Calculated properties

optB88-vdW predicts that ordered Hg$_{0.125}$Cd$_{0.875}$S$_{0.75}$Te$_{0.25}$ (P3m1) has a calculated band gap of 0.0 eV.

SevenNet-l3i5+D3(BJ) (machine-learned potential) predicts that Rb$_2$CaH$_2$Cl$_2$ (P4/mmm) (on the lattice of K2CaH2Cl2) (remark: without LO-TO splitting) has a highest optical phonon frequency at Γ of 1179 cm⁻¹.